formula; symmetry; case; lab value; functional; remark; conduction band minimum below the vacuum level [eV]
CdPb3SeTe3; Cm; (010) slab, slab thickness = 6.6 Å; -; GGA-PBEsol; -; 4.27
IrCs3F6; C2/m; (010) slab, slab thickness = 9.6 Å; -; HSEsol+SOC; -; 1.46
Mg2SrF6; P-31m; (10-11) slab, slab thickness = 13.6 Å; -; r²SCAN; -; 1.36
Hg3STe2; Imm2; (010) slab, slab thickness = 6.7 Å; -; HSE; -; 4.00
calcium dioxide; Pna21; (010) slab, slab thickness = 3.6 Å; -; SCAN; -; 2.03
CdCaBaPAs; Cmc21; (100) slab, slab thickness = 4.4 Å; -; HSE; -; 1.60
Zn2MgSe3; I-4m2; (100) slab, slab thickness = 10.1 Å; -; HSE03; -; 3.52
powellite (calcium molybdenum oxide); -; (001) slab, slab thickness = 8.5 Å; -; WC; -; 4.02
CdBaO2; Pnma; (001) slab, slab thickness = 6.0 Å; -; HSE03; -; 2.94
TlRbCsSb; Imm2; (010) slab, slab thickness = 12.4 Å; -; HSE; -; 1.48
Cd2BaCs2Te4; C2/m; (010) slab, slab thickness = 4.7 Å; -; GGA-PBEsol; -; 2.31
Ag2Cu2TeO6; C2/m; (010) surface, 8.8 Å film; -; HSE; not the ground state; 3.83
Hf3S4SeTe; Cm; 2D slab, 2L; -; rVV10; doubtful; 5.12
LiNaTe; Pnma; (010) slab, slab thickness = 9.1 Å; -; LDA; -; 2.70
Bi2UO6; P-3m1; (11-20) slab, slab thickness = 5.8 Å; -; HSEsol; -; 3.40
AsP; -; sheet; -; GGA-PBEsol; -; 4.04
ordered In0.2Al0.8Sb; I-4m2; (100) slab, slab thickness = 8.8 Å; -; MGGAC; -; 4.12
ZrBrCl; -; neutral Br-on-Cl antisite in a sheet, 36-atom simulation cell; -; r²SCAN; doubtful; 3.05
MgZrTiO5; C2/m; (100) surface, 10.0 Å film; -; WC; -; 4.42
ordered Sn0.5Ge0.5S0.5Se1.5; P21/m; 2D slab, 1-layer; -; LDA; -; 5.70
ordered Mg0.5Cd0.25Zn0.25Se; I-42m; (100) slab, slab thickness = 14.8 Å; -; TM; -; 5.20
MgB2F8; C2/m; sheet, 2 layers; -; PBEsol+D3(BJ); -; 2.28
ordered Hg0.5Zn0.5S; Pmc21; (010) slab, slab thickness = 6.9 Å; -; TASK; -; 3.67
PtZrSe2Te2; Cm; 2D slab, 1-layer; -; r²SCAN; doubtful; 4.72
GaAlBi2; R3m; (11-20) surface, 11.2 Å film; -; N12; -; 3.74
cadmium monosulfide; R3m; (11-20) slab, slab thickness = 6.2 Å; CdS (P63mc): electron affinity 4.5 eV; r²SCAN+D3(BJ)-ATM; -; 3.90
LaYCu2O4; P-3m1; (11-20) surface, 5.5 Å film; -; HISS+SOC; -; 1.30
orthorhombic VCaO3; Pnma; (100) slab, slab thickness = 8.0 Å; -; HSE; doubtful; 4.69
V3SrO8; C2/m; (110) slab, slab thickness = 9.3 Å; -; r²SCAN; -; 4.61
Pb4SnTe5; Immm; (100) surface, 4.5 Å film; -; LDA; -; 3.75
Ga3BN3P; P3m1; (11-20) slab, slab thickness = 4.8 Å; -; HISS; -; 3.64
ReMo3TaS10; -; W-for-Mo substitution (site 3 of 3) in a sheet, 1 out of 6; -; optB88-vdW; -; 4.79